{"formula": "defect chalcopyrite mercury thiogallate", "xc": "r²SCANh", "formation energy [eV/atom]": -0.71}
{"formula": "LiMgAsO4", "sg": "Pnma", "xc": "r²SCAN+U", "r2SCAN+U BTE 4ph share of heat-carrying phonon scattering at T = 300 K [%]": 15.3}
{"formula": "tetragonal CoPtSc4", "sg": "I422, #97", "case": "(111) facet", "xc": "r²SCAN", "surface energy γ [J/m^2]": 1.40}
{"formula": "hexagonal AuGaSn", "sg": "P-6m2, #187", "xc": "r²SCAN", "formation energy [eV/atom]": -0.04}